Calculated properties

Calculations on tetragonal SiB<sub>4</sub>As<sub>3</sub> (I-42m) with PBEsol yield a phonon-limited resistivity at 300 K along the best direction of 12.47 μΩ cm, a ratio of the highest to the lowest resistivity by direction of 1.01, a phonon-limited resistivity at 77 K by Ziman's formula of 0.84 μΩ cm, a rise of the phonon-limited resistivity with temperature at 300 K of 0.553 % per K, a Drude lifetime of the electrons at 300 K of 16.4 fs and a plasma energy in PBEsol of 4.88 eV.

Calculations on rhombohedral CaSc<sub>3</sub>O<sub>2</sub>N<sub>2</sub> (R-3m) with r2SCAN, from the optical spectrum yield a plasma energy of the free electrons of 3.62 eV.

Calculations on tetragonal Fe<sub>3</sub>Co<sub>2</sub> intermetallic (I4/mmm) with PBEsol yield a phonon-limited resistivity at 300 K along the best direction of 2.34 μΩ cm, a mean spin polarisation of a current that phonons alone scatter of 91 %, a size of the mean spin polarisation of a current that phonons alone scatter of 91 % and a largest spin polarisation along any direction of a current that phonons alone scatter of 92 %.

With HSE06, we obtain for orthorhombic zinc molybdenum telluride (Zn<sub>2</sub>Mo<sub>5</sub>Te<sub>12</sub>) (Fmm2) a calculated least direct gap of 1.12 eV.

With DD-RSH-CAM, we obtain for C2H4B7N7 (Pm) a calculated band gap of 7.16 eV.

Calculations on monoclinic DySb<sub>3</sub>Se<sub>6</sub> (P2<sub>1</sub>/m) with r2SCAN+rVV10 yield a density of 6.18 g/cm³ and an energy above competing phases of 46 meV/atom.

Calculations on monoclinic nickel chromium oxide (NiCrO<sub>2</sub>) (C2/m) with r2SCAN yield a density of 5.52 g/cm³, an energy above competing phases of 107 meV/atom and a cohesive energy of 5.16 eV/atom.

With AMSET in r2SCAN with spin-orbit coupling, we obtain for rhombohedral ordered Ga<sub>1.5</sub>Al<sub>0.5</sub>O<sub>3</sub> (R3) (temperature: 300, carriers: electrons, doping: 19) a mobility of electrons at 300 K by AMSET of 290 cm²/(V s), a Seebeck coefficient with 10¹⁹ electrons per cm³ at 300 K by AMSET of -121 μV/K and a peak power factor with electrons at 300 K by AMSET of 4.2 μW/(cm K²).